Simulation summary

an isolated pair of neutral Sc and Ta atoms, lowest electronic state found, head-on collision, by centre-of-mass energy by scalar-relativistic r²SCAN (remark: not checked against measurements) => minimum approach distance at an energy of 300 eV 0.837 angstrom, minimum approach distance at an energy of 1000 eV 0.613 angstrom, minimum approach distance at an energy of 3000 eV 0.4379 angstrom
gas-phase reaction cyclo[C(CH3)(SiI3)CHCHCHCH] → cyclo[CHCHCHCHCI(CH3)] + SiI2 by r²SCAN-D4//PBE0-D3(BJ) (remark: not checked against measurements) => Δ$_{r}$H(298 K) 275.5 kJ/mol